{"compound": "ordered LaGa0.5Al2.5(010)", "space_group": "Amm2", "system": "slab thickness = 6.6 Å", "method": "N12", "average DOS within approximately ±0.2 eV of the Fermi level [states/eV per atom]": 0.821}
{"compound": "Ti5WMn4", "space_group": "P4/mmm", "method": "r²SCAN", "average DOS within approximately ±0.2 eV of the Fermi level [states/eV per atom]": 1.099, "Hill-averaged shear modulus GH [GPa]": 46.22, "Young's modulus (Voigt–Reuss–Hill average) [GPa]": 128.5, "stiffness matrix element C11 [GPa]": 318.4, "stiffness matrix element C12 [GPa]": 138.0, "stiffness matrix element C13 [GPa]": 142.6}